First-principles data

Crystal	Space group	Case	Method	Remark	Result	measured
Hg8STe7	Fmm2	neutral O at an interstitial site, relative to the pure elements, supercell of 32 atoms	DFT (r2SCAN)	-	formation energy -0.3 eV	-
Cu2MnSiSe4	I-42m	Sb substituting for Si, 1 in 4	vdW-DF-cx	doubtful: it includes the strain energy of another functional's geometry	energy of substitution 1.3 eV	-
FeCoNi2	P-3m1	-	hybrid DFT (HSE06)	doubtful: it includes the strain energy of another functional's geometry	formation enthalpy 0.0 eV/atom	-
Fe6NiGaN2	Fm-3m	neutral Ni antisite on the Ga site, 40-atom host supercell	PBEsol+DMFT	-	max. long-lived d moment (PM state) 1.588 μ_B; instantaneous d-shell moment (maximum over sites) 2.274 μ_B	-
Fr4HfTe4	I-42m	(1 1 0) face, 5.5 Å thick film	DFT (PBEsol)	-	conduction band minimum below the vacuum level 2.0 eV	-
HBiSe2O6	Cmc21	freestanding sheet, N = 2 layers	r2SCAN+D3(BJ)	doubtful: the cell may not be fully relaxed	ionisation energy 6.1 eV	-
U2N2ICl	P4mm	-	DFT (PBEsol)	doubtful: the cell and its end members may not have kept one structure	ΔH_mix relative to UNCl (P4/nmm) and UNI (P4/nmm) 12.77 meV atom⁻¹	-
SrCa2Zn2	I4/mmm	(100) surface, 9.8 Å film	DFT (PBEsol)	-	work function Φ 2.8 eV	-
Nb5Fe	Cmmm	(100) surface, 9.1 Å film	MS-B86bl	-	N(E) within ~0.2 eV of EF 1.042 states/eV per atom; spin polarisation of the electronic states near the Fermi level 1.11 %; largest local magnetic moment (spin contribution) 1.560 μ_B	-
ZrTaW2C4	P21/m	(0 0 1) face, 9.0 Å thick film	hybrid DFT (HSE06)	doubtful: it includes the strain energy of another functional's geometry	specific surface energy 1.6 J m⁻²	-
Ba2GeTe2F2	P-4m2	neutral Te antisite on the Ge site, relative to the pure elements, supercell of 28 atoms	SevenNet-0 (machine-learned potential)	-	formation energy 0.3 eV	-
LiAg3Cl4	I-42m	(1 0 0) face, 14.5 Å thick film	WC	-	ionisation energy 7.4 eV	-
GaAlAsSb	R3m	(11-20) face, 8.4 Å thick film	HSE03	-	ionisation energy 5.2 eV	-
Cd4Zn3S4Se3	R3m	neutral missing Zn atom (next to 4 S), relative to the pure elements, supercell of 42 atoms	DFT-LDA	doubtful: it includes the strain energy of another functional's geometry	formation energy 4.0 eV	-
Pd3NiSi4	Pm	-	optB88-vdW	-	N(E) within ~0.4 eV of EF 0.295 states/eV per atom	-
HfPt3Pd4	Immm	-	DFT-LDA	-	N(E) within ~0.2 eV of EF 0.884 states/eV per atom	-
PbSn2Te3	Immm	(1 0 0) face, 4.5 Å thick film	N12	-	conduction band minimum below the vacuum level 3.3 eV	-
Pd3Te8	R-3	Sn at the Pd position, 1 in every 9 substituted	r2SCAN+SOC	-	N(E) within ~0.4 eV of EF 0.534 states/eV per atom	-
Pu3Si2	P4/mbm	-	DFT (PBEsol)	-	N(E) within ~0.4 eV of EF 3.042 states/eV per atom; spin polarisation of the electronic states near the Fermi level 75.54 %; largest local magnetic moment (spin contribution) 4.912 μ_B	-
HfTeSe4	-	Y at the Hf position in a sheet, 16.7% Y doping	r2SCAN+D3(BJ)	doubtful	work function Φ 6.1 eV	-
InGa4As5	I-4m2	(1 0 0) face, 4.1 Å thick film	DFT (r2SCAN)	-	theoretical energy band gap 1.6 eV	Ga0.8In0.2As (alloy, F-43m): band gap = 1.13 eV (film, 300 K, direct, epitaxial single crystal on (100) GaAs, n = 1e17 to 1e18 cm-3, electroreflectance)
LaCu2Al3	P6/mmm	-	DFT (r2SCAN)	-	length of lattice vector a 5.456 Å; lattice parameter c 4.097 Å	-
L12 TiPt3	Pm-3m	Co at the Pt position, 1 in every 24 substituted	v2-sregTM	-	N(E) within ~0.4 eV of EF 0.602 states/eV per atom	-
Zr3ZnIn2	P4/mmm	Ag substituting for In, 1 in 18	DFT (PBEsol)	-	N(E) within ~0.4 eV of EF 0.778 states/eV per atom	-